First-principles data

Task: estimate the r²SCAN result for a nearest-neighbor Va(O)–Sn(Hf) pair in baddeleyite-type HfO2 (charge -2, on the O site with 3 Hf at 2.04 to 2.14 Å, atom: Hf with 6 O at 2.05 to 2.27 Å, 2.0 Å from the defect) (remark: the vacancy's electrons may be shared out unevenly).
Answer: ground-state q_Bader(Hf) 2.36 e and Hf Bader charge variation ΔQ with respect to the perfect lattice -0.29 e

Task: estimate the r²SCAN result for substitutional Hf on the Ru site in amorphous Ru80P20 (site average) (remark: a learned potential made the glass).
Answer: q_Bader(Hf) 1.67 e, VB(Hf) 11.9 Å3, magnetic moment of Hf 0 Bohr magnetons and shortest interatomic distance from Hf 2.62 Å

Q: What does r²SCAN give for a nearest-neighbor Mg(Al)–Hf(Al) pair in AlN (charge 0, atom: Hf with 5 N at 1.98 to 2.92 Å, part of the defect)?
A: The ground-state q_Bader(Hf) is 2.22 e.

Task: estimate the r²SCAN result for a Hf atom (bonded to 5 O at 1.99 to 2.22 Å, 1 H at 2.31 Å and 1 Pt at 3.00 Å; bonded to the added H; 3.0 Å into the monoclinic HfO2(010) from the electrode's outer plane) at H on O's site (1.7 Å into the monoclinic HfO2(010) from the electrode's outer plane) in a stack of monoclinic HfO2(010) between Pt(111) electrodes (remark: one small model of the interface).
Answer: net atomic charge of Hf from Bader analysis of the ground state 2.58 e and change in the atom's electron count on creating its core hole, for bands within about 1 eV of the Fermi level 0.19